First-principles data

- wurtzite aluminum nitride (P6_3mc), substitutional chromium impurity at the aluminum site (Cr_Al), charge +1, spin 1, about C3v symmetry, nucleus: Cr with 4 N at 1.86 to 1.89 Å, part of the defect and with the most spin: r²SCAN on HSE06 geometries (remark: transition-metal guests' couplings missed their lab check; the orbital term is left out, and may be large; in a test radical the isotropic part was over 25% off the all-electron value) b(⁵³Cr) (hyperfine convention A∥ = a_iso + 2b) -2.40 MHz